Computed values

Calculations on the (110) surface plane of AlSc₂Y (P4mm) (7.0 Å thick layer) with r²SCAN yield a surface energy of 1.1 J/m2.
Calculations on ordered In₀.₈Ga₀.₂P₀.₈Sb₀.₂ (Imm2) with PET-OMat-S+D3(BJ) (machine-learned potential) yield a compression modulus of 60 GPa.
Calculations on lithium replacing gallium (4-fold site) in AgAu₄Ba₂Ga₃ (P4̄m2) (1-in-12 replacement) with r²SCAN yield a lattice parameter along the a axis of 4.709 Å, a lattice parameter c of 10.55 Å, a mean dopant–neighbour distance over the 4 closest atoms of 2.938 Å and a relative change in volume per atom of 0.382 %.
Calculations on iron replacing molybdenum (3-fold site) in MoS₃TeV (P3m1) (1-in-6 replacement) with rVV10 yield a lattice parameter along the a axis of 3.299 Å, a lattice parameter c of 25.22 Å, a mean dopant–neighbour distance over the 3 closest atoms of 2.307 Å and a relative change in volume per atom of -1.068 %.